First-principles data

C$_4$H$_5$N$_3$O$_2$ [P1], at a pressure of 4 GPa by EV93 -> hole mass (harmonic mean over directions) 1.526 m_e
AuRhGeS$_4$ [Imma] by MACE-MPA-0 (machine-learned potential) -> shear modulus (Hill average) 31.95 GPa, Young's modulus (Hill average) 85.30 GPa, Poisson's ratio (Hill average) 0.335, longitudinal speed of sound in a polycrystal 4.573 km/s, transverse speed of sound in a polycrystal 2.279 km/s, elastic Debye temperature 283.8 K
FePtF$_6$ [R$\bar{3}$] by HSE -> magnetic moment 0.5 μB/atom
La$_2$O$_2$Cl$_5$ [Cmmm] by r²SCAN -> volume 50 Å³/atom
Mg$_3$Nb$_2$O$_8$ [C2/m] by DD-RSH-CAM -> computed band gap 7.6 eV
NaAgMnH$_6$ [F$\bar{4}$3m] by HSE -> computed band gap 2.3 eV
KNiCl$_3$ [Pm$\bar{3}$m] by SCAN+rVV10 (remark: not the ground state; doubtful) -> formation energy -1.4 eV/atom
lapieite (CuNiSbS$_3$), (001) plane strained biaxially by +1% by r²SCAN -> computed smallest direct gap 0.493 eV